Compound & Symmetry & System & Functional & Remark & Result \\
\hline
scandium indium aluminum nitride Sc2In2AlN5 & R3m & +1.6% biaxial strain parallel to (0001) & PET-OMat-S+D3(BJ) (machine-learned potential) & - & volume per atom 11.5 Å^3/atom \\
Mg-Li compound MgLi2 & Fd-3m & - & r2SCAN & - & volume per atom 20.0 Å^3/atom \\
C1 Ge1 & P3m1 & -4.5% biaxial (0001) strain at constant perpendicular cell length & r2SCAN & - & wavenumber of the lowest-lying optical phonon at the Brillouin zone centre (negative if imaginary) 59.31 cm-1; mean high-frequency relative permittivity 7.177; long-wavelength refractive index n∞ averaged over polarisation directions 2.679; double refraction (ne − no) 0.138 \\
scandium niobium oxide ScNbO4 & P-4m2 & - & PBE & - & unit-cell edge length a 3.511 Å; unit-cell parameter c 5.253 Å; mass density 5.176 g/cm3; average nearest-neighbor distance 2.011 Å; shortest Sc–neighbor distance in the first coordination shell 2.051 Å; longest center-to-vertex distance in the Sc coordination polyhedron 2.051 Å \\
manganese iron tin germanide Mn3Fe3SnGe & P-6m2 & under 2.5 GPa pressure & PBEsol & - & net spin moment 1.29 μ_B/atom \\
magnesium cadmium zinc oxide MgCd2Zn3O6 & Cm & [001] axis strained uniaxially by +3% & PBEsol & - & volume per atom 13.3 Å^3/atom \\
Ge1 O2 & Fm-3m & - & PBE & doubtful & electronic DOS in a window of about ±0.2 eV centered on the Fermi energy 0.024 states/eV per atom \\
tantalum niobium antimonide TaNbSb2 & Pc & - & SevenNet-0+D3(BJ) (machine-learned potential) & - & volume per atom 20.4 Å^3/atom \\
Ge1 Hf1 O8 Si2 & Immm & - & PBEsol & - & volume per atom 9.4 Å^3/atom \\
Ge3 N8 Si3 & Pm & +0.75% biaxial strain parallel to (010) & PBEsol & - & unit-cell edge length a 7.903 Å; lattice constant b 2.996 Å; unit-cell parameter c 7.931 Å; mass density 4.215 g/cm3; average nearest-neighbor distance 1.775 Å; shortest Si–neighbor distance in the first coordination shell 1.736 Å \\
Lu-Y-Ni-In compound LuYNi2In & Amm2 & +3% biaxial strain parallel to (100) & PBEsol & - & longest center-to-vertex distance in the Lu coordination polyhedron 2.836 Å; strain perpendicular to the (100) plane -2.955 % \\
Ge1 Si1 W1 & I4mm & - & vdW-DF2 & - & electronic DOS in a window of about ±0.2 eV centered on the Fermi energy 0.170 states/eV per atom; ⟨vF⟩ 4.842 10⁵ m/s \\